Calculated properties

Q: What does MS-PBEl give for Ta3Nb2CrC6 (P3m1, #156) (-4.5% axial strain along [1-100] at fixed cross-section)?
A: The magnetic moment is 0.17 μB/atom.

Q: What does HSE give for Tl2PuCl6 (P-3m1, #164)?
A: The magnetic moment is 0.44 μB/atom.